First-principles data

| Compound | Symmetry | Case | Theory | Result |
|---|---|---|---|---|
| Li2PbGeS3Se | Cm | (010) in-plane biaxial strain of +2%, no out-of-plane cell relaxation | LAK | calculated minimum direct band gap 2.853 eV |
| AlGa2SbO7 | Cm | - | r²SCAN | static dielectric constant κ 11.4 |
| LaCuO2 | Pmma | - | MACE-MPA-0 (machine-learned potential) | lowest optical phonon frequency at Γ (imaginary shown as negative) -69.10 cm-1 |
| Sc6TaSbO2 | Fm-3m | - | PBEsol | V/N 16.9 Å3/atom |